First-principles data

We ran PBEsol on HSE06 geometries on La on Hf's site next to S on O's site in monoclinic HfO2 in P21/c (charge 0, spin 1/2, on the O site with 3 Hf at a mean 2.08 Å, about C1 symmetry, nucleus: Hf with 6 O at 2.04 to 2.24 Å and 1 S at 2.45 Å, 2.45 Å from the atom with the most spin) (remark: this charge is never the stable one) and found that its spin density integrated over the atom's Voronoi cell is 0.014 electrons.